Calculated properties

[DFT (r2SCAN)] TiW(010) surface (space group Cmme, no. 67), 4.5 Å thick: surface energy = 2.69 J/m2
[PET-OMat-S (machine-learned potential)] Nb8Ge (space group Fmmm, no. 69): shear modulus (Hill average) = 35.88 GPa, Young's modulus (Hill average) = 100.4 GPa, Poisson's ratio (Hill average) = 0.399, longitudinal speed of sound in a polycrystal = 5.058 km/s, transverse speed of sound in a polycrystal = 2.074 km/s, elastic Debye temperature = 266.4 K
[r2SCAN+D3(BJ)] Pd5CuGa6 (space group Cmmm, no. 65): density of states within about 0.4 eV of the Fermi level = 0.286 states/eV per atom
[MS-PBEl] Y6Al2N (space group Fm-3m, no. 225), neutral missing Al atom, 36 atoms per supercell, pure elements as reference (remark: doubtful: it includes the strain energy of another functional's geometry): formation energy = 3.22 eV
[DFT-PBEsol] Ti3Rh6Sn2Ge (space group Immm, no. 71): volume = 14.8 Å³/atom
[DFT-PBEsol] akimotoite (MgSiO3) (space group R-3, no. 148), substitutional Sb on the Si site, on 1 of 8 sublattice sites: net spin moment of the cell = 1 μB, largest spin moment on one atom = 0.140 μB
[vdW-DF2] Fe2NiW (space group P4/mmm, no. 123): calculated band gap = 0.00 eV
[DFT (r2SCAN)] VNi (space group P4/nmm, no. 129), neutral missing vanadium atom, 32 atoms per supercell: density of states within about 0.4 eV of the Fermi level = 0.893 states/eV per atom
[WC] Ti3W2Zn(110) surface (space group P4/mmm, no. 123), 4.5 Å thick (remark: doubtful: it includes the strain energy of another functional's geometry): surface energy = 2.58 J/m2
[DFT (r2SCAN)] K2TlCl3 (space group Immm, no. 71), neutral missing Cl atom (site 2 of 2), 30 atoms per supercell: calculated widest gap near the Fermi level = 2.754 eV, calculated gap between filled and empty levels = 0.824 eV
[DFT-PBEsol] double perovskite Sr2ScNbO6(010) surface (space group P21/c, no. 14), 11.4 Å thick: calculated band gap = 2.89 eV
[DFT (r2SCAN)] Ti2FePtSb2 (space group I-42d, no. 122): calculated band gap = 1.06 eV
[DFT (r2SCAN)] NiCu3(100) surface (space group I4/mmm, no. 139), 3.6 Å thick: work function = 4.85 eV
[DFT (r2SCAN)] CaTaN2 (space group R-3m, no. 166): volume = 12.0 Å³/atom
[r2SCAN+SOC] CuZnBi(110) surface (space group F-43m, no. 216), 6.6 Å thick (remark: doubtful: it includes the strain energy of another functional's geometry): surface energy = 0.51 J/m2
[DFT (r2SCAN)] Mn2NiAl3 (space group P4/mmm, no. 123): volume = 12.9 Å³/atom
[DFT-PBEsol] CsSnSe3(100) surface (space group P-1, no. 2), 17.7 Å thick: calculated smallest direct gap = 1.135 eV
[DFT-PBEsol] LiAlSi (space group F-43m), As substituting for Si, 1 in 16: substitution energy = -0.42 eV
[DFT-PBEsol] Sb2S3, sheet: electron affinity = 4.07 eV
[DFT-PBEsol] V2CoNiSi2(11-20) surface (space group R-3m, no. 166), 7.6 Å thick: surface energy = 2.02 J/m2
[GAM] SrCoAsO6(11-20) surface (space group P312, no. 149), 7.3 Å thick: largest spin moment on one atom = 1.219 μB
[vdW-DF2] TiNiSnS3 (space group P21/m, no. 11), freestanding sheet, 1 ML: work function = 4.21 eV
[hybrid DFT (HSE06)] CsO4Br(001) surface (space group I41/amd, no. 141), 14.8 Å thick: calculated band gap = 5.88 eV
[WC] CaMnCl6, sheet: ionization energy = 7.64 eV